We ran r2SCAN+rVV10 on Gd3O2Cl5 [P21/m, no. 11] (remark: the magnetic order is undecided) and found that its largest site-resolved magnetic moment is 6.85 Bohr magnetons, its saturation magnetic polarisation Js is 0.00 T and its energy of the lowest non-ferromagnetic order relative to the ferromagnetic state is -2 meV per magnetic atom.
When Co2Ni2B [Ibam, no. 72] is calculated with DFT-r2SCAN, the largest site-resolved magnetic moment is 1.68 Bohr magnetons, the saturation magnetic polarisation Js is 0.98 T, the absolute spin polarisation at the Fermi level is 45 % and the energy of the lowest non-ferromagnetic order relative to the ferromagnetic state is 12.8 meV per magnetic atom.